Simulation summary

Sc4Pt2Zn3 (space group P-3m1)
functional: r²SCAN
ε_2^inter(3 eV): 8.0
ε_2^inter(5 eV): 9.5

AgGa6Sn (space group P-1)
functional: r²SCAN
ε_2^inter(3 eV): 11
ε_2^inter(5 eV): 2.1

Mg7Sn (space group I4/mmm)
functional: r²SCAN
ε_2^inter(0.5 eV): 120
ε_2^inter(0.75 eV): 79
ε_2^inter(1 eV): 52
ε_2^inter(1.25 eV): 34
ε_2^inter(1.5 eV): 27
ε_2^inter(2 eV): 17

Mg2SbS (space group R-3m)
functional: r²SCAN
ε_2^inter(3 eV): 2.1
ε_2^inter(5 eV): 12

Sr3Ag4In4 (space group Immm)
functional: r²SCAN
ε_2^inter(0.5 eV): 96
ε_2^inter(0.75 eV): 45
ε_2^inter(1 eV): 28
ε_2^inter(1.25 eV): 21
ε_2^inter(1.5 eV): 18
ε_2^inter(2 eV): 6.6

MgPt3 (space group Cmmm)
functional: r²SCAN
ε_2^inter(3 eV): 9.7
ε_2^inter(5 eV): 5.6

TiTa5Mo6 (space group Immm)
functional: r²SCAN
ε_2^inter(3 eV): 19
ε_2^inter(5 eV): 18

Y4Ga2Te (space group I-42d)
functional: r²SCAN
ε_2^inter(0.5 eV): 44
ε_2^inter(0.75 eV): 40
ε_2^inter(1 eV): 35
ε_2^inter(1.25 eV): 31
ε_2^inter(1.5 eV): 19
ε_2^inter(2 eV): 12

In5Ga6Sn (space group C2/m)
functional: r²SCAN
ε_2^inter(0.5 eV): 120
ε_2^inter(0.75 eV): 68
ε_2^inter(1 eV): 54
ε_2^inter(1.25 eV): 52
ε_2^inter(1.5 eV): 38
ε_2^inter(2 eV): 20

SrPd2Sn2 (space group C2/m)
functional: r²SCAN
ε_2^inter(0.5 eV): 34
ε_2^inter(0.75 eV): 26
ε_2^inter(1 eV): 23
ε_2^inter(1.25 eV): 19
ε_2^inter(1.5 eV): 19
ε_2^inter(2 eV): 14

Mg8InBi6 (space group R-3)
functional: r2SCAN+rVV10
ε_2^inter(0.5 eV): 8.1
ε_2^inter(0.75 eV): 4.1
ε_2^inter(1 eV): 5.2
ε_2^inter(1.25 eV): 11
ε_2^inter(1.5 eV): 11
ε_2^inter(2 eV): 14

CaAuCdIn (space group Cmc21)
functional: r²SCAN
ε_2^inter(0.5 eV): 42
ε_2^inter(0.75 eV): 36
ε_2^inter(1 eV): 30
ε_2^inter(1.25 eV): 29
ε_2^inter(1.5 eV): 21
ε_2^inter(2 eV): 19

CaAu4Si2 (space group Cmmm)
functional: r²SCAN
ε_2^inter(0.5 eV): 37
ε_2^inter(0.75 eV): 20
ε_2^inter(1 eV): 19
ε_2^inter(1.25 eV): 16
ε_2^inter(1.5 eV): 12
ε_2^inter(2 eV): 13

Fe2NiRh (space group Cmmm)
functional: r²SCAN
ε_2^inter(3 eV): 19
ε_2^inter(5 eV): 5.5

Ca4AgZn3 (space group R-3m)
functional: r²SCAN
ε_2^inter(3 eV): 7.3
ε_2^inter(5 eV): 3.8

Mg5PdAu6 (space group Immm)
functional: r²SCAN
ε_2^inter(3 eV): 5.6
ε_2^inter(5 eV): 3.3

TiTa3Cr8 (space group R3m)
functional: r²SCAN
ε_2^inter(3 eV): 21
ε_2^inter(5 eV): 13

TiNiAuZn (space group F-43m)
functional: r²SCAN
ε_2^inter(0.5 eV): 77
ε_2^inter(0.75 eV): 41
ε_2^inter(1 eV): 20
ε_2^inter(1.25 eV): 12
ε_2^inter(1.5 eV): 13
ε_2^inter(2 eV): 20

TiPdSi (space group P21/m)
functional: r²SCAN
ε_2^inter(3 eV): 14
ε_2^inter(5 eV): 9.2

Ti5RhIr6 (space group Immm)
functional: r²SCAN
ε_2^inter(0.5 eV): 63
ε_2^inter(0.75 eV): 42
ε_2^inter(1 eV): 30
ε_2^inter(1.25 eV): 33
ε_2^inter(1.5 eV): 34
ε_2^inter(2 eV): 31

Mn2Ni3Zn (space group P4/mmm)
functional: r²SCAN
ε_2^inter(0.5 eV): 29
ε_2^inter(0.75 eV): 20
ε_2^inter(1 eV): 15
ε_2^inter(1.25 eV): 14
ε_2^inter(1.5 eV): 17
ε_2^inter(2 eV): 14

BaBiSb (space group Cmcm)
functional: r2SCAN+rVV10
ε_2^inter(3 eV): 7.2
ε_2^inter(5 eV): 8.2

Ca4ZnAl (space group P4/mmm)
functional: r²SCAN
ε_2^inter(3 eV): 4.5
ε_2^inter(5 eV): 2.9

Ba2NiRuGa6 (space group R-3m)
functional: r²SCAN
ε_2^inter(0.5 eV): 57
ε_2^inter(0.75 eV): 44
ε_2^inter(1 eV): 36
ε_2^inter(1.25 eV): 28
ε_2^inter(1.5 eV): 22
ε_2^inter(2 eV): 17